First-principles data

SOGGA gives CoCr2Se4 (space group C2/m) a density of states N(E) averaged over approximately E_F ± 0.2 eV of 0.501 states/eV per atom, a spin polarisation of the electronic states near the Fermi level of 30.80 % and a maximum local spin moment of 2.863 μB.
AM05 predicts that the neutral V_As defect (site 6 of 6) in Ga7As6Sb (space group Cm) (42-atom cell, from the pure elements) (remark: doubtful: it includes the strain energy of another functional's geometry) has an E_form of 3.14 eV.
r2SCAN meta-GGA gives the Ag_Cd defect in NiCdF6 (space group R-3) (1 in 4) a net spin magnetisation per cell of 1.001 μB and a maximum local spin moment of 0.628 μB.
r2SCAN meta-GGA gives the (110) surface of BaCuAs (space group I41md) (6.2 Å film) a theoretical bandgap of 0.82 eV.
DFT (PBEsol) predicts that V5W4 (space group I4/mmm) has a density of states N(E) averaged over approximately E_F ± 0.4 eV of 0.982 states/eV per atom.
DFT (PBEsol) predicts that the S_Se defect in a sheet of TeSe2 (1 in 24) has a cell parameter a of 3.889 Å, a b of 5.127 Å, a thickness between the outermost atoms of 1.881 Å, an avg. dopant–NN distance (2 neighbors) of 2.462 Å and a relative change in area per atom of -0.389 %.
HSE06 hybrid DFT gives B substituting for C (site 2 of 2) in Rb2PtC4N4 (space group C2/c) (1 in 16) a cell parameter a of 7.686 Å, a b of 11.14 Å, a lattice parameter c of 11.39 Å, an avg. dopant–NN distance of 1.325 Å and a relative change in volume per atom of 0.067 %.
r²SCAN+SOC gives the La_Y defect in Y2RuAgC (space group P4/mmm) (1 in 12) a density of states N(E) averaged over approximately E_F ± 0.4 eV of 0.436 states/eV per atom.
LC-ωPBE predicts that the F_Cl defect (2-fold site) in K2PuCl6 (space group C2/m) (1 in 24) has a net spin magnetisation per cell of 16 μB and a maximum local spin moment of 3.916 μB.
r2SCAN meta-GGA predicts that TiNbMn4 (space group P-3m1) (remark: doubtful: the cells may be in different spin or electronic states, so their differences needn't come from the stated change) has a density of states N(E) averaged over approximately E_F ± 0.4 eV of 1.321 states/eV per atom, an isotropic shear modulus μ (Hill approximation) of 51.64 GPa, a Hill-averaged Young's modulus of 145.0 GPa, an elastic constant C11 of 318.8 GPa, an elastic constant C12 of 243.2 GPa and an elastic constant C13 of 188.0 GPa.
HSE06 hybrid DFT gives a neutral In vacancy (next to 3 S) in In6Se3S2 (space group C2/m) (33-atom cell, from the pure elements) (remark: doubtful: it includes the strain energy of another functional's geometry) an E_form of 0.28 eV.
r2SCAN meta-GGA predicts that Ti3Ru2Cu (space group P4/mmm) has a density of states N(E) averaged over approximately E_F ± 0.4 eV of 0.635 states/eV per atom.